First-principles data

crystal, space group, case, method, remark, result
W3Cr3C2N4, P3m1, -, TPSS, doubtful: it includes the strain energy of another functional's geometry, ΔEf -0.02 eV per atom
RuCuAl3, I4mm, +6.75% [110]/[001] shear strain, MS2, -, calculated band gap Eg 0.00 eV
Cr2B, I4/mcm, (001) plane strained biaxially by -2%, MACE-MPA-0 (machine-learned potential), -, E(ε) − E(0) 14.05 meV per atom; mean in-plane normal stress in the tension-positive convention -12.07 GPa
Hf6ZnBi2, P-62m, -, PET-MAD-S 1.6 (machine-learned potential), -, lowest optical phonon frequency at Γ (imaginary shown as negative) 70.18 cm⁻¹
Ba2HgSbBi, Cmc21, (001) plane strained biaxially by +1.5%, HSE12, -, calculated band gap Eg 0.38 eV
C2H4N2O2, P21/c, at 6 GPa, HSE06+BSE, -, lowest direct exciton binding energy 1.190 eV; n_BSE(589 nm) 1.913
Ba2IrAu, R3m, (0001) plane strained biaxially by -1.2%, r²SCAN, "doubtful: the average over energy may be far from the value at the Fermi level itself, and can even change the other way", density of states N(E) averaged over approximately EF ± 0.2 eV 0.665 states/eV per atom
CaPb2Te3, I4/mmm, -, r²SCAN, -, V/N 34.3 Å^3/atom